Simulation summary

- ordered W₀.₃₇₅Mo₀.₆₂₅N (space group #156): PET-OMat-S (machine-learned potential) formation energy from the elements -0.42 eV/atom
- CsPbI₂Br (space group #47), relaxed from P21/m: DFT-PBEsol formation energy from the elements -1.23 eV/atom
- CsTe₂O₆ (space group #227): DFT-PBE formation energy from the elements -1.14 eV/atom
- CoNi₃Si₈ (space group #123): MACE-MPA-0 (machine-learned potential) formation energy from the elements -0.40 eV/atom
- Nb₃V₃As₂ (space group #155): DFT-PBE formation energy from the elements -0.36 eV/atom
- CaTlInN₂ (space group #8): PET-OMat-S (machine-learned potential) formation energy from the elements -0.15 eV/atom
- Pb₂TiSnO₆ (space group #25): DFT (LDA) formation energy from the elements -2.06 eV/atom
- LaPt₃B (space group #191): PW91 formation energy from the elements -0.73 eV/atom
- Cd3SeTe2 (space group Imm2): SevenNet-0 (machine-learned potential) formation energy from the elements -0.53 eV/atom
- Pb2PTaO6 (space group Amm2): DFT-PBEsol formation energy from the elements -1.88 eV/atom
- CoNiAl4 (space group R-3m): DFT-PBE formation energy from the elements -0.38 eV/atom
- Zr₃CN₂ (space group #12): r2SCAN+D3(BJ) (remark: doubtful: it includes the strain energy of another functional's geometry) formation energy from the elements -1.75 eV/atom
- CoVSe₄ (space group #65): DFT (LDA) formation energy from the elements -0.38 eV/atom
- CaSnHfTiO₆ (space group #216): MACE-MPA-0 (machine-learned potential) formation energy from the elements -2.89 eV/atom
- CoIrNi₂Si₄ (space group #6): DFT-r2SCAN (remark: doubtful: it includes the strain energy of another functional's geometry) formation energy from the elements -0.53 eV/atom
- In3Sn2 (space group Fmmm): PBE+D3(BJ) (remark: doubtful: it includes the strain energy of another functional's geometry) formation energy from the elements -0.02 eV/atom